{"formula": "C dangling bond (backed by three Si, a C adatom over a second-layer C) near the interface of SiO2 on the polar faces of 4H-SiC (model 2)", "case": "in a-SiO2 0.4 Å from interface 1, the Si-face 4H-SiC(0001)/a-SiO2 interface", "xc": "DFT-HSE06", "remark": "one site in one model; this method missed its lab check; includes rebonding", "ε_vert(0 → +1) − E_VBM of 4H-SiC [eV]": 0.71, "lattice relaxation energy following the vertical 0 → +1 transition [eV]": 1.82, "ΔQ (+1/0) [amu^½ Å]": 2.2}